Calculated properties

At the r2SCAN meta-GGA level, orthorhombic K2TiN2 [Ibam] shows a B_0 of 52 GPa.
At the r2SCAN+rVV10 level, orthorhombic BaVO3Cl [Pnma] shows a B_0 of 63 GPa.
According to DFT (PBEsol), monoclinic Nd5NSe4 [C2/m] has a B_0 of 86 GPa.
According to r2SCAN+rVV10, orthorhombic Y2CdSe4 [Pnma] has a B_0 of 57 GPa.
At the r2SCAN meta-GGA level, orthorhombic W3Re [Cmmm] shows a B_0 of 335 GPa.
At the r2SCAN meta-GGA level, tetragonal SiO2 [I-42d] shows a B_0 of 26 GPa. Experiment gives SiO2 (amorphous) a bulk modulus of 36.9 GPa.
According to r2SCAN+rVV10, triclinic Ge34Sb5 [P-1] has a B_0 of 62 GPa.
According to r2SCAN meta-GGA, rhombohedral GaGeSe [R-3m] has a B_0 of 28 GPa.